DFT results

At the r2SCAN, with a whole hole level, Sr2NiPdB2N2 in P-4m2 (element: N, hole: whole) shows a first inflection point of the N K-edge with a full core hole of 396.3 eV, a position of the lowest-energy peak in the nitrogen K-edge X-ray absorption spectrum calculated with a full 1s core hole of 397.1 eV, a full-core-hole (FCH) N 1s photoabsorption cross section at the lowest-energy peak of 0.869 Mb and a photon energy of the most intense N 1s NEXAFS resonance with a full core hole of 400.2 eV.